First-principles data

r²SCAN run on Sr2GaSn (Amm2) finished: volume = 33 Å³/atom
r²SCAN run on Sr3Ir3Ga8 (Immm) finished: states at the Fermi level = 0.45 per eV per atom
r2SCAN+U run on Ca5CuO6 (C2/m) finished: Neel temperature = 1.8 K, mean field temperature = 3.3 K, Curie Weiss temperature = -1.6 K, magnon bandwidth = 2.2 meV, fastest magnon speed = 1.5 km/s, slowest magnon speed = 0.21 km/s
r2SCAN+rVV10 shifted to the HSE06 gap run on LiAgSnBr4 (Imma) finished: onset of direct absorption at 1 per μm = 3.54 eV, calculated onset above band gap = 0.17 eV, onset of direct absorption at 10 per μm = 3.85 eV, direct absorption at 589 nm = 0.00 per μm, efficiency of an ideal solar cell 0.5 μm thick by direct absorption = 1.0 %
r²SCAN run on V2W3Cr4 (P-3m1) finished: states at Fermi level with spin-orbit coupling = 0.48 per eV per atom, cohesive energy with spin-orbit coupling = 5.04 eV/atom
r2SCAN shifted to the HSE06 gap run on KPaO2Se (P4mm) finished: refractive index at 589 nm (across c) = 2.11, refractive index at 589 nm (along c) = 2.57
r2SCAN+rVV10 run on TlOH (P21) finished: energy of formation = -0.9 eV/atom; vs experiment: TlOH (phase not stated): formation enthalpy -57.1 kcal/mol (298 K)
r2SCAN+rVV10 shifted to the HSE06 gap run on C10H18O4S2 (P2_1/c) finished: refractive index at long wavelengths = 1.64, electronic permittivity = 2.69, refractive index at 589 nm = 1.66, birefringence at long wavelengths = 0.103, birefringence at 589 nm = 0.116, Abbe number = 45
r²SCAN run on K3IrF7 (Cm) finished: energy above hull = 49 meV/atom, cohesive energy = 3.91 eV/atom, density = 3.98 g/cm³, formation energy with spin-orbit coupling = -2.486 eV/atom, cohesive energy with spin-orbit coupling = 3.86 eV/atom
r2SCAN+rVV10 run on Sr2Ag4SnSb3 (P-4m2) finished: volume = 26 Å³/atom
r²SCAN run on Y3Ni2Rh7 (R-3m) finished: plasma frequency = 3.42 eV, rms Fermi velocity = 3.10 ×10⁵ m/s, resistivity times mean free path = 14.0 ×10⁻¹⁶ Ω m², lowest plasma frequency = 3.09 eV, highest plasma frequency = 3.57 eV, resistivity times mean free path along best axis = 13.4 ×10⁻¹⁶ Ω m²
r2SCAN+U run on Lu2FeTiO6 (P-1) finished: volume = 12 Å³/atom
r²SCAN run on Zn2In2Sn (P4/mbm) finished: mean Bader basin volume (Zn) = 17.6 Å³, mean Bader basin volume (In) = 23.9 Å³, mean Bader basin volume (Sn) = 27.3 Å³
r2SCAN+rVV10 run on C10H18Cl2N2O4Zn (C2/c) finished: electrons per atom (filled shells, N 2p) = 3.6, band centre from the valence band top (filled shells, N 2p) = -6.61 eV, electrons per atom (filled shells, H 1s) = 0.7, band centre from the valence band top (filled shells, H 1s) = -4.99 eV, electrons per atom (filled shells, Zn 3d) = 10, band centre from the valence band top (filled shells, Zn 3d) = -4.35 eV
r2SCAN+rVV10 run on PrBi (P4/mmm) finished: permittivity at 633 nm (ε1) = 5.6, permittivity at 633 nm (ε2) = 19
r2SCAN+rVV10 run on TlMnScSe3 (Cmcm) finished: sizes of spin moments (with spin-orbit coupling, Mn) = 4.02 μB